tetragonal Hf2GeAs3 (space group No. 115)
functional: r²SCAN+rVV10
E_f: -0.8 eV atom⁻¹

CdRhCl6 (space group R-3)
functional: r2SCAN
E_f: -0.8 eV atom⁻¹

triclinic Zr-Os-Ru compound Zr8OsRu (space group No. 2)
functional: HSE06
atomic volume: 21 Å3/atom

orthorhombic Freon 13 (space group No. 36), external pressure of 6 GPa
functional: HSE06+D3
theoretical bandgap: 8.8 eV

NbTa2Fe3 (space group P4/mmm)
functional: PBEsol
C13: 182.8 GPa
C33: 331.6 GPa
C44: 63.51 GPa
maximum site-projected spin moment: 1.146 μ_B
polycrystalline Poisson's ratio ν (Hill average): 0.366
longitudinal acoustic velocity (polycrystalline average): 5.117 km/s

orthorhombic Mn-Fe-Co compound Mn3Fe2Co2 (space group No. 69), external pressure of 1.5 GPa
functional: r2SCAN
d_max from Fe to its first coordination shell: 2.970 Å
relative volume change: -1.071 %

tetragonal Ge5SSe3Te (space group No. 107)
functional: LAK
hole effective mass (harmonic mean over directions): 0.089 m₀

rhombohedral sodium scandium telluride (NaScTe2) (space group No. 166)
functional: PBEsol
bulk modulus: 35 GPa

rhombohedral In4Al3P4As3 (space group No. 160), external pressure of 1.5 GPa
functional: HSE06
theoretical minimum vertical band gap: 1.687 eV

rhombohedral cadmium metastannate (space group No. 167), -1% biaxial strain parallel to (0001)
functional: SevenNet-0+D3(BJ) (machine-learned potential)
atomic volume: 12 Å3/atom

NaAg3HfTe4 (space group P-43m)
functional: TASK
hole effective mass (harmonic mean over directions): 0.561 m₀

Pt2Al3 (space group P-3m1)
functional: HSE06
theoretical bandgap: 0.0 eV

monoclinic AgH4C2N3Se2 (space group No. 14)
functional: evGW0@r²SCAN
theoretical minimum vertical band gap: 3.759 eV

orthorhombic In6PSb5 (space group No. 25)
functional: HSE06
theoretical minimum vertical band gap: 0.184 eV

trigonal La-Au-Cd-Ga compound LaAu2CdGa2 (space group No. 164)
functional: PBEsol
crystallographic density Dx: 10.59 g/cc
average nearest-neighbor distance: 2.755 Å
lattice constant a: 4.472 Å
lattice parameter c: 7.105 Å
⟨dNN⟩ (Cd site, 12-fold coordination): 2.993 Å

AgF, sheet, -2% biaxial strain in its plane
functional: r2SCAN
elastic strain energy: 4.978 meV per atom
avg. in-plane σ2D (tension > 0): -0.980 N/m

CuBGeS4 (space group I-4)
functional: MS0
E_f: -0.4 eV atom⁻¹

Li2MnGeSe4 (space group I-42m)
functional: LDA
magnetization M: 0.6 Bohr magnetons per atom

cubic potassium orthomolybdate (space group No. 227), at the lattice parameters of Ag2MoO4
functional: r2SCAN
theoretical minimum vertical band gap: 5.194 eV

monoclinic elemental sulfur (space group No. 15)
functional: HSE06+D3
theoretical bandgap: 3.2 eV
experiment: S (Fddd): band gap = 2.6 eV (300 K)

hexagonal silicon(IV) oxide (space group No. 182)
functional: RS-DDH
theoretical bandgap: 10.0 eV
experiment: SiO2 (quartz, P3121): band gap = 9.0 eV (approximate)

tetragonal Ca-Au-Cd compound CaAuCd3 (space group No. 107)
functional: LDA
N(E) within ~0.2 eV of EF: 0.486 states/eV per atom

hexagonal beryllium selenide (space group No. 194), external pressure of 6 GPa
functional: r2SCAN
atomic volume: 14 Å3/atom

rhombohedral Cu2TeBr6 (space group No. 148)
functional: RS-DDH
theoretical minimum vertical band gap: 2.215 eV